First-principles data

Task: estimate the r²SCAN result for bcc elemental iron in Im-3m.
Answer: DOS near EF (about ±0.4 eV) 0.780 states/eV per atom, spin polarisation in the vicinity of the Fermi level -38.89 % and largest atomic spin magnetic moment 2.587 μ_B
Measurements on Fe (Im-3m) find an ordered moment of 2.18 μB (for Fe, net of 3d and 4s parts, neutron diffraction).

Task: estimate the HSE result for Co substituting for Fe in Sc3FeSi3 in C2/m (site fraction 1/6).
Answer: DOS near EF (about ±0.4 eV) 0.407 states/eV per atom

Q: What does GGA-PBEsol give for As substituting for Al in tau-manganese aluminum in P4/mmm (site fraction 1/16)?
A: The DOS near EF (about ±0.4 eV) is 0.589 states/eV per atom, the spin polarisation in the vicinity of the Fermi level is -40.19 % and the largest atomic spin magnetic moment is 2.256 μ_B.

Task: estimate the HISS result for MoSi2C3 in P63mc.
Answer: DOS near EF (about ±0.4 eV) 0.201 states/eV per atom

Task: estimate the GGA-PBEsol result for MgTiPdIn in P4mm.
Answer: DOS near EF (about ±0.4 eV) 0.796 states/eV per atom, Voigt–Reuss–Hill shear modulus 35.75 GPa, Young's modulus (Voigt–Reuss–Hill average) 93.80 GPa, elastic stiffness c11 113.6 GPa, elastic stiffness c12 65.75 GPa and elastic stiffness c13 71.22 GPa

Task: estimate the r²SCAN result for In substituting for Ge (4-fold site) in Sc2Ni4GaGe3 in P-4m2 (site fraction 1/12).
Answer: DOS near EF (about ±0.4 eV) 0.616 states/eV per atom

Q: What does r²SCAN give for a neutral missing Ti atom (site 3 of 3) in TiCu2Al in P4mm (supercell size: 48 atoms)?
A: The DOS near EF (about ±0.4 eV) is 0.531 states/eV per atom.

Q: What does EV93 give for SnGe5 in P21/m?
A: The DOS near EF (about ±0.4 eV) is 0.042 states/eV per atom.

Task: estimate the GGA-PBEsol result for a neutral Ge-on-Ti antisite in Hf3Ti3Ge2Si in P31m (27-atom cell).
Answer: DOS near EF (about ±0.4 eV) 0.582 states/eV per atom

Q: What does GGA-PBEsol give for In substituting for Ga (site 2 of 3) in La2Rh3CuGa4 in P-4m2 (site fraction 1/16)?
A: The DOS near EF (about ±0.4 eV) is 0.688 states/eV per atom.

Q: What does r²SCAN give for In substituting for Au in Ni4AuS8 in F-43m (site fraction 1/4)?
A: The DOS near EF (about ±0.4 eV) is 0.556 states/eV per atom.

Task: estimate the LDA+SOC result for copper(II) aluminate (CuAl2O4) in I41/amd.
Answer: DOS near EF (about ±0.4 eV) 0.529 states/eV per atom, largest atomic spin magnetic moment 0.616 μ_B and maximum on-site orbital magnetic moment (absolute value) 0.136 μ_B

Q: What does OFR2 give for neutral interstitial O in Cr2Ti3NbN6 in P3m1 (supercell size: 48 atoms)?
A: The DOS near EF (about ±0.4 eV) is 0.380 states/eV per atom, the spin polarisation in the vicinity of the Fermi level is 0.05 %, the total spin moment per cell is 19.89 μ_B and the largest atomic spin magnetic moment is 2.566 μ_B.

Q: What does N12 give for LaPd6Cu6 in C2/m?
A: The DOS near EF (about ±0.4 eV) is 0.314 states/eV per atom.

Task: estimate the rMS-RPBEl result for Sc substituting for Fe (site 1 of 4) in Fe13Ge3 in Pm-3m (site fraction 1/26).
Answer: DOS near EF (about ±0.4 eV) 0.737 states/eV per atom, spin polarisation in the vicinity of the Fermi level -33.24 %, total spin moment per cell 58.87 μ_B and largest atomic spin magnetic moment 2.700 μ_B

Q: What does GGA-PBEsol give for a neutral Hf-on-vanadium antisite defect (site 2 of 2) in HfV3C4 in R-3m (supercell size: 32 atoms)?
A: The DOS near EF (about ±0.4 eV) is 0.430 states/eV per atom.

Task: estimate the LDA result for GdFeO3-type lanthanum titanium trioxide.
Answer: DOS near EF (about ±0.4 eV) 0.432 states/eV per atom

Q: What does GGA-PBEsol give for a neutral missing Mg atom (next to 10 Mg and 2 Nb) in Mg14NbCu in P-6m2 (supercell size: 48 atoms)?
A: The DOS near EF (about ±0.4 eV) is 0.486 states/eV per atom.

Task: estimate the HISS result for Ce5Fe2B6 in R-3m (remark: doubtful: this method may have relaxed the cell to another structure than the given one).
Answer: DOS near EF (about ±0.4 eV) 0.478 states/eV per atom

Task: estimate the GGA-PBEsol result for a neutral Au-on-Ca antisite defect in Ca2AuCuP2 in P-6m2 (supercell size: 24 atoms) (remark: doubtful: the average over energy may be far from the value at the Fermi level itself, and can even change the other way).
Answer: DOS near EF (about ±0.4 eV) 0.134 states/eV per atom

Q: What does GGA-PBEsol give for a neutral Nb-on-Al antisite defect (site 3 of 3) in NbCo6Al5 in Cmmm (supercell size: 36 atoms)?
A: The DOS near EF (about ±0.4 eV) is 0.570 states/eV per atom, the spin polarisation in the vicinity of the Fermi level is 25.52 %, the total spin moment per cell is 7.747 μ_B and the largest atomic spin magnetic moment is 0.512 μ_B.

Task: estimate the HSE result for C substituting for N (site 2 of 2) in Zr4AuN3 in P63/mmc (site fraction 1/18).
Answer: DOS near EF (about ±0.4 eV) 0.310 states/eV per atom

Q: What does GGA-PBEsol give for LaRuPdSi2 in I-4m2?
A: The DOS near EF (about ±0.4 eV) is 0.549 states/eV per atom.

Q: What does HSE give for Sn substituting for Sb (next to 2 Au and 3 Se) in AuSb3Se3 in P21/m (site fraction 1/12)?
A: The DOS near EF (about ±0.4 eV) is 0.269 states/eV per atom.